{"compound": "Cs3AuTe", "space_group": "P63/mmc", "method": "PBEsol", "calculated Eg [eV]": 2.00}
{"compound": "orthorhombic W₃TaGeSi₇", "space_group": "Imm2", "method": "PBE", "calculated Eg [eV]": 0.00}
{"compound": "cubic CsI", "space_group": "Pm3̄m", "system": "in the CsBr lattice", "measured": "unstrained CsI (Pm-3m): band gap 6.2 eV", "method": "GW (G0W0 from PBE)", "calculated Eg [eV]": 5.71}
{"compound": "trigonal TiSi₃C₄", "space_group": "P3m1", "method": "HSE03", "calculated Eg [eV]": 1.51}